KSiO2H (#63) by HSE06 (remark: doubtful: it relaxed to a cell whose proportions differ from the given one's by over 8%) -> V/N 26 Å^3/atom
LaAu4Pb3 (#123) by r2SCAN -> density ρ 12.49 g/cc, mean nearest-neighbour (NN) spacing 2.922 angstrom, a-axis lattice constant 5.629 angstrom, unit cell dimension c 6.498 angstrom, mean distance between the Pb site and its first-shell neighbors 3.055 angstrom
Ca2ZnNSb (P21/m) by PBEsol -> mean distance between the Ca site and its first-shell neighbors 2.516 angstrom
PtTaCl6 (#12) by rev-vdW-DF2 -> DOS within ~0.2 eV of E_F 0.406 states/eV per atom
Ta2RuCo3Ni2 (#65) by vdW-DF-cx -> calculated band gap 0.0 eV
SrTe3 (#113) by PBEsol -> V/N 31 Å^3/atom
K2BrI (#123) by PBEsol -> C13 4.00 GPa, C33 33.41 GPa, C44 4.03 GPa, Voigt-Reuss-Hill Poisson ratio ν_VRH 0.282, longitudinal acoustic velocity (polycrystalline average) 2.768 km s⁻¹, transverse wave speed c_T in a polycrystalline solid 1.525 km s⁻¹
Zr2SiC (#194) by vdW-DF3-opt1 -> DOS within ~0.2 eV of E_F 0.357 states/eV per atom
InAlP2 (#115) by r2SCAN -> m_e* 0.35 m₀
AgAl2S3I (#8) by PET-OMat-S (machine-learned potential) -> B_0 36 GPa
gamma-Ba4Ta2O9 (#176), at p = 4 GPa by HSE06 -> calculated band gap 5.4 eV
NaGaCr2O8 (#12), +1.2% biaxial strain parallel to (100) by HSE06 -> a-axis lattice constant 8.507 angstrom, b-axis length 5.512 angstrom, unit cell dimension c 7.036 angstrom, density ρ 3.268 g/cc, mean nearest-neighbour (NN) spacing 1.719 angstrom, minimum first-shell coordination distance d_min of Ga 1.965 angstrom
WC (P4/nmm) by SCAN (remark: doubtful: it includes the strain energy of another functional's geometry) -> E_f 0.4 eV/atom; vs lab value: WC (hexagonal, P-6m2): formation enthalpy = -9.1 kcal/mol
scheelite-type ZrGeO4, +2.25% shear, axes [100] and [001] by r2SCAN (remark: doubtful) -> m_e* 1.00 m₀
LiSbO2 (#129) by rev-vdW-DF2 -> directionally averaged hole effective mass (harmonic mean) 0.445 m₀, median of the energy distribution of optical transitions 3.451 eV
LiLa2AgO2Se2 (#115) by PBEsol -> m_e* 0.29 m₀
La2PdAs2 (#194), at p = 1.5 GPa by r2SCAN -> a-axis lattice constant 4.379 angstrom, unit cell dimension c 15.04 angstrom, density ρ 7.105 g/cc, mean nearest-neighbour (NN) spacing 2.864 angstrom, minimum first-shell coordination distance d_min of Pd 2.528 angstrom, maximum first-shell Pd–neighbour separation r_max 2.528 angstrom
LaCu2BiS4 (#10) by r2SCAN (remark: doubtful) -> m_e* 0.26 m₀
Hf8NiAu3 (#123) by TM -> calculated band gap 0.0 eV
PbLa2ZrO6 (#155) by PBEsol -> V/N 17 Å^3/atom
RhCu4Ag4 (#139) by SOGGA11 -> DOS within ~0.2 eV of E_F 0.387 states/eV per atom
LiCu8 (#139) by PBEsol (remark: without LO-TO splitting) -> highest phonon wavenumber at q = 0 (without LO–TO splitting) 436 1/cm
Ni7GaAs2 (#139) by SCAN -> E_f -0.3 eV/atom
Al2CuAgO4 (P-6m2) by HSE06 -> calculated band gap 2.5 eV